Computed values

Compound & Space group & Functional & Volume [Å³ per atom] \\
\hline
MgSn₂O₄ & No. 74 & MACE-MPA-0 (machine-learned potential) & 14.2 \\
Y₂InN₃ & No. 164 & r2SCAN meta-GGA & 13.9 \\